DFT results

- Sc4AsS4 (I4/m), Ge substituting for As, 1 in 4: v2-sregTM density of states within about 0.4 eV of the Fermi level 0.313 states/eV per atom
- cesium lutetium silver chloride (Cs$_{2}$LuAgCl$_{6}$) (Fm$\bar{3}$m), neutral vacancy on the Lu sublattice, supercell size: 40 atoms: optB88-vdW (remark: doubtful: the moment doesn't fit the electron count, so bands are partly filled on this k-mesh) net spin moment of the cell 0.789 μB, largest spin moment on one atom 0.094 μB